Calculated properties

Compound & Symmetry & System & Functional & Remark & Result \\
\hline
Si & - & pair made of N in an interstitial position and a substitutional Bi dopant (N_i–Bi_Si), charge +1, spin 1/2, about Cs symmetry, nucleus: Bi with 4 Si at 2.64 to 2.77 Å, part of the defect, 3.38 Å from the atom with the most spin & DD-PBE0 on HSE06 geometries & sensitive to the k-mesh; the isotropic part lacks core polarization & ²⁰⁹Bi isotropic hyperfine coupling constant A_iso 3327 MHz; anisotropic ²⁰⁹Bi hyperfine constant b (A∥ = a + 2b) 51.8 MHz \\
monoclinic HfO2 & P2_1/c & pair made of Ti incorporated on the Hf sublattice and F incorporated on the O sublattice (Ti_Hf–F_O), charge -1, spin 1, on the O site with 3 Hf at a mean 2.08 Å, about C1 symmetry, nucleus: F with 2 Hf at 2.10 to 2.22 Å and 1 Ti at 2.22 Å, part of the defect, 2.22 Å from the atom with the most spin & r2SCAN on HSE06 geometries & - & spin density integrated over the atom's Voronoi cell 0.037 electrons \\
clean TiN(100) & - & surface N atom (bonded to 5 Ti, and to Al of the adsorbate; level with the adsorbate-free surface's top heavy atom) beside intact adsorbed AlHMe2, coverage 0.86 per nm² & RPBE ΔSCF on r2SCAN+rVV10 geometries & its lab check passed, but had no case like this & EB(N 1s) (EF = 0, calibrated to one experimental line) 397.16 eV; N 1s relative binding energy (substrate line set to zero) -0.06 eV \\
amorphous In-Ga-O with In:Ga = 3:1 & - & metal atom (of those within 4 Å) whose 1s level changes most at an O vacancy (charge +2) & r2SCAN ΔSCF & not checked against measurements; a learned potential made the glass; some sites aren't minima in HSE06; some sites include a lasting rearrangement of the glass & 1σ width of the Ga 2p core-level shift (CLS) distribution for the 8 sites where that species is Ga 0.35 eV; 1σ width of the In 3d core-level shift (CLS) distribution for the 27 sites where that species is In 0.25 eV \\
α-cristobalite SiO2(101) with 4.9 OCH3 per nm² & - & etch step (*O)3Si(OCH3) + HF(g) → (*O)3SiF + CH3OH(g) (HF replacing OCH3), 1.63 nm² cell & HSE06-D3(BJ)//r2SCAN+rVV10 with a CCSD(T) cluster correction & r2SCAN+rVV10 missed its lab check on barriers & activation barrier relative to the adsorbed reactants 1.34 eV; relative TS energy (separated reactants = 0) 0.92 eV; reverse barrier from the adsorbed products 1.53 eV \\
BH2 on Ru(0001) + 3.1 Me-amd/nm² precoverage & - & 1.59 nm² cell, Me-amd: N,N'-dimethylacetamidinate & r2SCAN+rVV10//rev-vdW-DF2 & the same calculation in rev-vdW-DF2 missed its lab check on clean surfaces & formation energy relative to BH3(g) and H2(g) -2.21 eV \\
AlN & - & pair made of H in an interstitial position and Ca incorporated on the Al sublattice (H_i–Ca_Al), charge -1, spin 1/2, about Cs symmetry, nucleus: Al with 4 N at 1.82 to 1.91 Å, 3.91 Å from the atom with the most spin, mean of 2 alike & DD-PBE0 on HSE06 geometries & this charge is never the stable one & ²⁷Al CQ -4.21 MHz; spin density integrated over the atom's Voronoi cell 0.015 electrons \\
bare Ir(111) surface & - & ordered monolayer of the amine C8H19N (R-NH2 → RNH2*, R = octyl), 5.24 molecules per nm², 1 per cell & r2SCAN+rVV10 on rev-vdW-DF2 geometries & not checked against measurements; a thicker slab probably binds a little more strongly & grafting energy per molecule from the vapour onto the ungrafted surface (favourable when negative) -1.66 eV \\
cubic Rh & Fm-3m & random distribution of F on the Rh sublattice, 5.8 per 100 lattice sites, atoms at rest, averaged over directions & PBEsol + Kubo-Greenwood & many defects may have changed form on relaxing & ρ0 21.5 μΩ-cm; ratio of residual resistivity ρ0 to defect content 3.7 μΩ cm per % of sites \\
amorphous oxide with a metal composition of In:Ga:Zn = 4:1:1 & - & O atom (bonded to 4 In; to 3 In without the defect; 3.01 Å from the defect) at an O vacancy holding one H (charge +1; as H on metal; the missing O was bonded to 4 In; nearest metals In at 2.1 Å, In at 2.2 Å, In at 2.3 Å, In at 2.8 Å and In at 3.8 Å) & LAK on r2SCAN geometries & such values missed their lab check; a learned potential made the glass & electric quadrupole coupling constant C_Q of the O-17 nucleus 2.63 MHz \\
amorphous Ga-Zn-O with Ga:Zn = 1:2 & - & O atom (bonded to 1 Ga and 3 Zn; 2.58 Å from the defect) at an O vacancy with one H 3.9 Å away (charge -1; as H on metal; the missing O was bonded to 4 Zn; the metals nearest to the vacant site are Zn at 1.6 Å, Zn at 1.8 Å, Zn at 1.9 Å, Zn at 2.1 Å and Zn at 2.9 Å) & r²SCAN & not checked against measurements; a learned potential made the glass; it may ionize in a larger cell; metals trap two of the electrons, and in HSE06 such forms are almost never as stable as charge +1; without the cell's charged background, about 0.2 eV higher per unit of positive charge; with the core hole its sign may differ & initial-state O 1s core-level binding energy shift relative to the O average in the defect-free film -0.20 eV; defect-induced initial-state shift in the O 1s binding energy of the same atom -0.21 eV \\
orthorhombic TiSi2 & Fddd & self-supporting film (orientation (111), thickness 0.87 nm), with a the shortest axis and c the longest, 14 atomic layers, both faces Si-terminated and cut 0.28 Å above the next Si layer, with 4.4 N atoms/nm² adsorbed in an ordered layer on the top face, 300 K, current along [1-10], by projection on atomic spheres & r²SCAN & - & ballistic conductance fraction on the N adatoms 3.8 %; relative contribution of atomic layer 1 from the top (silicon) to the ballistic conductance 2.6 %; relative contribution of atomic layer 2 from the top (silicon) to the ballistic conductance 2.8 %; relative contribution of atomic layer 3 from the top (silicon) to the ballistic conductance 1.8 %; relative contribution of atomic layer 4 from the top (titanium) to the ballistic conductance 14.5 %; relative contribution of atomic layer 5 from the top (titanium) to the ballistic conductance 19.0 % \\
hydroxylated wurtzite ZnO(0001) with a bridging OH density of 5.6 × 10¹⁴ cm⁻² & - & surface Zn atom (bonded to 3 O, and to O of the adsorbate; 1.4 Å below the adsorbate-free surface's top heavy atom; one of 2 alike) beside the adsorbed product of the step OH* + HCOOH → O2CH* + H2O, coverage 0.92 per nm² & PBEsol ΔSCF on r2SCAN+rVV10 geometries & the slab has an unscreened polarization field; the slab's own field lowers the top's lines by roughly 0.2 eV against the substrate's; the product may have lower forms & Zn 2p3/2 relative binding energy (substrate line set to zero) 0.17 eV \\
underdense amorphous InGaZnO4 of density 5.24 g/cm³ & - & O atom (neighbours Ga at 1.89 Å (which has 4 O), In at 2.06 Å (4 O), In at 2.22 Å (6 O)), defect-free, quenched sample 1, 1 eV broadening, energy scale calibrated to ZnO's measured peak & r2SCAN with half a core hole & such values missed their lab check; a learned potential made the glass & photon energy at which the O K-edge absorption cross section first reaches 0.25 Mb 531.20 eV; spectral centroid Ec of the oxygen K-edge absorption in the range 528 to 548 eV 538.60 eV; 1st peak energy in O K-XANES (of 3 peaks) 533.7 eV; O K-edge NEXAFS peak energy (2nd peak out of 3) 538.3 eV; O K-edge XANES peak position (peak 3 of 3) 540.7 eV \\
GaAs & - & pair made of an As-site vacancy and Zn incorporated on the Ga sublattice (V_As–Zn_Ga), charge +2, atom: Ga with 3 As at 2.39 to 2.40 Å, 3.0 Å from the defect & HSE06 ΔSCF on r2SCAN geometries & such values missed their lab check, which had only other elements; one k-point can split like atoms by about 0.3 eV & change in gallium 2p binding energy from its perfect-crystal value 1.09 eV \\
β-Ga2O3 & C2/m & Ag on Ga's site, charge -1, spin 1/2, on the Ga site with 6 O at a mean 2.00 Å, about C1 symmetry, nucleus: O with 2 Ga at 1.80 Å and 1 Ag at 2.08 Å, 2.08 Å from the atom with the most spin & r2SCAN on HSE06 geometries & in a test radical the isotropic part was over 25% off the all-electron value & ¹⁷O A_iso -83.1 MHz; anisotropic ¹⁷O hyperfine coupling constant b (A∥ = a + 2b) -16.5 MHz \\
Si dangling bond (backed by two O and one Si) with Al in place of the Si near the interface of SiO2 on Si(110) & - & 1.4 Å into the amorphous SiO2 from interface 1 & r²SCAN & one site in one model; shallow levels aren't counted & Fermi-level-independent charge state within the band gap of Si 0.00 e \\
AlN (000-1) surface, H-covered & - & neutral Sb atom on N's site, H on three top atoms in four, 1.00 nm² cell & r2SCAN+rVV10 & this method missed its lab check; includes a rearrangement of the surface & segregation energy from the fifth atomic layer to the top atomic layer (a covered site) (negative if favourable) -4.15 eV; segregation energy from the fifth atomic layer to the top atomic layer (a threefold site) (negative if favourable) -5.64 eV; segregation energy from the fifth to the third atomic layer, negative if favorable -0.31 eV \\
AlSb (F-43m) with Mg replacing 1.56% of the Al atoms (2.7×10²⁰ cm⁻³) & - & periodic array of neutral dopants, at the undoped r2SCAN+rVV10 lattice, no spin-orbit coupling & TASK on r2SCAN geometries & the same calculation in HSE06 missed its lab check & computed shift in bandgap energy from the undoped to the doped crystal (host-like band edges) -0.024 eV \\
monoclinic ZrO2 & - & pair made of Cl incorporated on the O sublattice and Ca incorporated on the Zr sublattice (Cl_O–Ca_Zr), charge -2, spin 1/2, on the O site with 3 Zr at a mean 2.09 Å, about C1 symmetry, nucleus: O with 4 Zr at 2.13 to 2.23 Å, 2.16 Å from the atom with the most spin & HSE & - & ¹⁷O A_iso 0.30 MHz; anisotropic ¹⁷O hyperfine coupling constant b (A∥ = a + 2b) -2.82 MHz; oxygen-17 quadrupole coupling constant (QCC) -1.01 MHz; asymmetry parameter η 0.73; spin density integrated over the atom's Voronoi cell 0.038 electrons; spin-up minus spin-down p occupation in the atom's PAW sphere 0.003 electrons \\
amorphous Si2N2O surface bearing 1.7 NH2 groups, 3.4 OH groups and 3.4 NH groups per square nanometer & - & etch step (*NH)2(*O)SiF + HF(g) → (*NH)(*O)SiF2 + *NH2 (HF breaking the Si-N back bond), at the Si that starts bonded to F at 1.59, O at 1.64, N at 1.69 and N at 1.71 Å, whose 1.71 Å bond breaks, 1.18 nm² cell & transition-state theory on r2SCAN+rVV10 & this method missed its lab check on barriers; a higher saddle may lie on the way; its edge-sharing tetrahedra may be unusually reactive; one patch of a glass that a learned potential made; one site of one small amorphous model; the surface is metastable, as it has a lower form & common logarithm of the rate coefficient in s⁻¹ for crossing the barrier from the adsorbed state at 25 °C -9.2; common logarithm of the rate coefficient in s⁻¹ for crossing the barrier from the adsorbed state at 250 °C 0.2; common logarithm of the rate coefficient in s⁻¹ for crossing the barrier from the adsorbed state at 600 °C 5.1 \\
cubic BN & F-43m & Mn incorporated on the B sublattice (Mn_B), charge +1, spin 1/2, about D2d symmetry, nucleus: Mn with 4 N at 1.75 Å, part of the defect and with the most spin & r2SCAN on HSE06 geometries & - & spin density integrated over the atom's Voronoi cell 0.979 electrons \\
suspended 8-cation-layer-thick TiO2 membrane cut parallel to the (100) plane of anatase (I41/amd) & - & 2×1 cell, with 3 × (O added as a peroxide) on each face per 72 Å² cell & one-shot HSE06 on r2SCAN+rVV10 orbitals and geometries & not checked against measurements; one-shot gaps come out too wide in this compound; the k-mesh can miss a band edge & mean of the top- and bottom-surface EAs 4.00 eV; computed band gap (counting any surface states) 3.52 eV \\
tetragonal Al3Zr & I4/mmm & self-supporting film (orientation (101), thickness 2 nm), D023 structure, 41 atomic layers, both faces Al-terminated and cut 0.49 Å above the next Al layer & PBEsol on rescaled r2SCAN geometries & this method missed its lab check on elements' work functions & workfunction ϕ 4.64 eV \\